crystal & system & theory & remark & initial state (IS) energy with the noninteracting neutral passivated defect and H₂ gas molecule as the reference [eV] & saddle-point energy measured from the neutral passivated site and a gas-phase H₂ molecule at infinite separation [eV] & final-state energy relative to the isolated neutral passivated site and gas-phase H₂ [eV] \\
\hline
Si3≡Si• dangling bond near the HfSiO₄/Si(001) interface & 0.6 Å into the Si from interface 1, the upper (001) face of Si against HfSiO4, total charge 0, reaction: Si-H + H′2 → Si-H′ + HH′ & r2SCAN+rVV10 & one path at one site in one model; the same calculation in HSE06 missed its lab check & 0.02 & 1.57 & 0.02 \\